Calculated properties

AuAlSb4O12 (space group P2/m), -1.6% isotropic strain within the (010) plane by r2SCAN (remark: doubtful) → density of states within about 0.4 eV of the Fermi level 0.090 states/eV per atom
C14 YOs2 (space group P63/mmc), -4.5% biaxial strain in the (0001) plane, other dimensions held by PBEsol → density of states within about 0.4 eV of the Fermi level 0.720 states/eV per atom, energy relative to the unstrained cell 136.6 meV/atom, mean in-plane stress, positive in tension -31.07 GPa
RuPtCu2Al8 (space group C2) by revPBE → density of states within about 0.4 eV of the Fermi level 0.451 states/eV per atom
YInGaSb3 (space group C2/m) by PBEsol → density of states within about 0.4 eV of the Fermi level 0.506 states/eV per atom
FeSb (iron monoantimonide) (space group Cmcm), -1.6% isotropic strain within the (001) plane by LDA → density of states within about 0.4 eV of the Fermi level 0.844 states/eV per atom, largest spin moment on one atom 1.650 μB
Nb5TiC3B3 (space group P3m1), at p = 7.5 GPa by SCAN → density of states within about 0.4 eV of the Fermi level 0.329 states/eV per atom
MgAl3B8 (space group Fmmm) by PBEsol → density of states within about 0.4 eV of the Fermi level 0.108 states/eV per atom, energy relative to the Pmmm order 4.198 meV/atom
NbW2MoS8 (space group P3m1), -0.5% isotropic strain within the (0001) plane by LDA → density of states within about 0.4 eV of the Fermi level 0.198 states/eV per atom
V2Al5 (space group P4/mbm), +1% uniaxial strain along [100], other dimensions held by PBEsol → density of states within about 0.4 eV of the Fermi level 0.609 states/eV per atom, energy relative to the unstrained cell 1.156 meV/atom, uniaxial stress, positive in tension 2.321 GPa
Au2CuSn3 (space group C2/m) by PBEsol → density of states within about 0.4 eV of the Fermi level 0.366 states/eV per atom
Mo3VS8 (space group Pmm2) by LDA → density of states within about 0.4 eV of the Fermi level 0.245 states/eV per atom
ordered W0.6Mo0.4Si2 (space group C2/m), +1% [001] uniaxial strain, lateral dimensions fixed by vdW-DF-C09 → density of states within about 0.4 eV of the Fermi level 0.121 states/eV per atom
Ta9Co2S6 (space group P-62m), +0.75% isotropic strain within the (0001) plane by RPBE → density of states within about 0.4 eV of the Fermi level 0.501 states/eV per atom
LaIr3 (space group R-3m), +0.8% isotropic strain within the (0001) plane by optB88-vdW (remark: doubtful: the average over energy may be far from the value at the Fermi level itself, and can even change the other way) → density of states within about 0.4 eV of the Fermi level 0.860 states/eV per atom
WSnS4 (space group P-3m1), lattice fixed to that of WReS4 by LDA → density of states within about 0.4 eV of the Fermi level 0.260 states/eV per atom
Sn2Se3Te (space group P-3m1) by r2SCAN → density of states within about 0.4 eV of the Fermi level 0.164 states/eV per atom
HfRuTi2O8 (space group P2), on the lattice of HfZrTi2O8 by PBEsol (remark: doubtful) → density of states within about 0.4 eV of the Fermi level 0.300 states/eV per atom
Al4B2N3P3 (space group P3m1) by revTPSS → density of states within about 0.4 eV of the Fermi level 0.183 states/eV per atom
LiMg14Hf (space group Amm2) by PBE → density of states within about 0.4 eV of the Fermi level 0.492 states/eV per atom
Nb3ZrO8 (space group I-42m), +0.75% isotropic strain within the (110) plane by PBE (remark: doubtful: the cells may differ in a second way, such as a distortion that only some of them made, so their differences needn't come from the stated change) → density of states within about 0.4 eV of the Fermi level 0.678 states/eV per atom
W6ZnSiSe6 (space group P-6), under uniaxial strain of +2.25% in the [0001] direction by GFN1-xTB (tight binding) → density of states within about 0.4 eV of the Fermi level 0.137 states/eV per atom, energy relative to the unstrained cell 8.998 meV/atom, uniaxial stress, positive in tension 6.313 GPa
La2Ag3Cu3Al4 (space group Amm2) by PBE → density of states within about 0.4 eV of the Fermi level 0.456 states/eV per atom
Hf2Zr3Se10 (space group R-3m) by PBE → density of states within about 0.4 eV of the Fermi level 0.335 states/eV per atom
CsLaP2O7 (space group P4/mmm) by r2SCAN+rVV10 → density of states within about 0.4 eV of the Fermi level 0.044 states/eV per atom